Simulation summary

We ran DFT (PBEsol) on a neutral Si vacancy (next to 2 C and 2 Ge) in SnSi7C2Ge6 in Imm2, #44 (calculated in a cell of 32 atoms) and found that its density of states within about 0.4 eV of the Fermi energy is 0.260 states/eV per atom.
When TiIrCoAl in F-43m, #216 is calculated with r2SCAN-L, the density of states within about 0.4 eV of the Fermi energy is 0.337 states/eV per atom, the spin polarisation near the Fermi level is 93.23 % and the maximum local spin moment is 1.095 μB.
We ran r2SCAN meta-GGA on a neutral Cu-on-Rh antisite in Rh2CuAl in P4/mmm (32-atom cell) and found that its density of states within about 0.4 eV of the Fermi energy is 0.745 states/eV per atom.
When Ag substituting for Zn (4-fold site) in SrAu2Zn2 in Cmme (1 in 12) is calculated with WC, the density of states within about 0.4 eV of the Fermi energy is 0.405 states/eV per atom.
When MnFe3Co in I4mm, #107 is calculated with mBEEF, the density of states within about 0.4 eV of the Fermi energy is 0.607 states/eV per atom, the spin polarisation near the Fermi level is 5.35 % and the maximum local spin moment is 2.772 μB.
We ran r2SCAN meta-GGA on Zr substituting for Sc (14-fold site) in Sc4PtCu2Ga in R-3m (1 in 16) and found that its density of states within about 0.4 eV of the Fermi energy is 0.627 states/eV per atom.
We ran r2SCAN meta-GGA on La-site Y (next to 10 Mg and 3 Pd) in Mg4La2PtPd in Amm2, #38 (1 in every 6 substituted) and found that its density of states within about 0.4 eV of the Fermi energy is 0.534 states/eV per atom.
We ran AM05 on a neutral Pt vacancy in Rb2PdPtO4 in Pm, #6 (calculated in a cell of 32 atoms) (remark: doubtful: the average over energy may be far from the value at the Fermi level itself, and can even change the other way) and found that its density of states within about 0.4 eV of the Fermi energy is 0.764 states/eV per atom.
We ran r2SCAN+rVV10+SOC on Mg2Pt3Ga2 in R-3m, #166 and found that its density of states within about 0.4 eV of the Fermi energy is 0.226 states/eV per atom.
We ran HSE12 on neutral interstitial Ge in WPt2Ge3 in Pmc21, #26 (calculated in a cell of 24 atoms) and found that its density of states within about 0.4 eV of the Fermi energy is 0.215 states/eV per atom.
When Lu substituting for Sc in Sc2TiB6 in P-31m (1 in 12) is calculated with r2SCAN meta-GGA, the density of states within about 0.4 eV of the Fermi energy is 0.255 states/eV per atom.
When FeIr9Rh2 in P4/mmm, #123 is calculated with DFT (PBEsol), the density of states within about 0.4 eV of the Fermi energy is 1.098 states/eV per atom, the spin polarisation near the Fermi level is 6.47 % and the maximum local spin moment is 2.062 μB.
When Fe12Ir2AlSn in P2/m, #10 is calculated with r2SCAN meta-GGA, the density of states within about 0.4 eV of the Fermi energy is 0.517 states/eV per atom, the spin polarisation near the Fermi level is -30.89 %, the maximum local spin moment is 3.050 μB and the formation energy referenced to the R-3m phases of Fe6IrAl and Fe6IrSn is 2.667 meV/atom.
We ran rev-vdW-DF2 on Ta-site Ti in TaW4Mo in P21/m, #11 (1 in every 4 substituted) and found that its density of states within about 0.4 eV of the Fermi energy is 0.434 states/eV per atom.
When Nb2W8Mo in C2/m, #12 is calculated with r2SCAN meta-GGA, the density of states within about 0.4 eV of the Fermi energy is 0.392 states/eV per atom.
We ran HSEsol on Ti6CrMn3Ir2 in Amm2, #38 and found that its density of states within about 0.4 eV of the Fermi energy is 0.228 states/eV per atom, its spin polarisation near the Fermi level is -54.24 % and its maximum local spin moment is 2.988 μB.
When a neutral Ca vacancy in Ca2HfIr3 in P63/mmc, #194 (calculated in a cell of 36 atoms) is calculated with HSE12, the density of states within about 0.4 eV of the Fermi energy is 0.399 states/eV per atom.
When a neutral Pt antisite on the Si site (site 1 of 3) in Y2PtNi3Si4 in P-4m2, #115 (calculated in a cell of 30 atoms) is calculated with r2SCAN+SOC, the density of states within about 0.4 eV of the Fermi energy is 0.522 states/eV per atom.
We ran r2SCAN meta-GGA on Te-site P in Pd6SnTe2 in P-62m, #189 (1 in every 6 substituted) and found that its density of states within about 0.4 eV of the Fermi energy is 0.429 states/eV per atom.
We ran DFT (PBEsol) on a neutral Cu antisite on the Mo site (next to 12 Al) in Mo2CuAl9 in P312, #149 (calculated in a cell of 36 atoms) and found that its density of states within about 0.4 eV of the Fermi energy is 0.408 states/eV per atom.
When a neutral He interstitial in Ba8Bi5Se in I-4, #82 (calculated in a cell of 28 atoms) is calculated with r2SCAN meta-GGA, the density of states within about 0.4 eV of the Fermi energy is 0.644 states/eV per atom.
When Mo-site Ta in Sr2MoAlO6 in Fm-3m, #225 (1 in every 4 substituted) is calculated with r2SCAN meta-GGA, the density of states within about 0.4 eV of the Fermi energy is 0.201 states/eV per atom, the spin polarisation near the Fermi level is 95.70 %, the M_tot per cell is 3 μB and the maximum local spin moment is 0.633 μB.
When a neutral Zn vacancy in Ni3ZnSi2 in P6/mmm, #191 (calculated in a cell of 36 atoms) is calculated with HSE06 hybrid DFT, the density of states within about 0.4 eV of the Fermi energy is 0.345 states/eV per atom.
We ran BEEF-vdW on a neutral Ag antisite on the Pd site (site 5 of 5) in Pd12Ag3Cu in P4/mmm, #123 (calculated in a cell of 32 atoms) and found that its density of states within about 0.4 eV of the Fermi energy is 0.911 states/eV per atom.
We ran optB88-vdW on a neutral Mg vacancy in Mg2InN in R-3m, #166 (calculated in a cell of 28 atoms) (remark: doubtful) and found that its density of states within about 0.4 eV of the Fermi energy is 0.247 states/eV per atom.
When Sr2Cu3O5 in Cmmm, #65 is calculated with BEEF-vdW, the density of states within about 0.4 eV of the Fermi energy is 0.266 states/eV per atom.
We ran TASK on N-site P (site 5 of 5) in Hf6Zr2CN7 in Pmmm, #47 (1 in every 14 substituted) and found that its density of states within about 0.4 eV of the Fermi energy is 0.258 states/eV per atom.
We ran optB88-vdW on a neutral Pd vacancy (12-fold site) in Pd5HgP in P4/mmm (28-atom cell) and found that its density of states within about 0.4 eV of the Fermi energy is 0.414 states/eV per atom.
When Ba2Mg5Ag5 in Pmmm, #47 is calculated with DFT (PBEsol), the density of states within about 0.4 eV of the Fermi energy is 0.531 states/eV per atom.
We ran HSE06 hybrid DFT on CaLa5S8 in I-4 and found that its density of states within about 0.4 eV of the Fermi energy is 0.384 states/eV per atom.
We ran optPBE-vdW on La2InGa in P4/mmm, #123 and found that its density of states within about 0.4 eV of the Fermi energy is 0.766 states/eV per atom.
We ran DFT (PBEsol) on Ni-site Al in CaNi4Ga8 in C2/m, #12 (1 in every 8 substituted) and found that its density of states within about 0.4 eV of the Fermi energy is 0.335 states/eV per atom.